AlCuAu2 (110) in Fm-3m by r2SCAN meta-GGA → electron work function 4.93 eV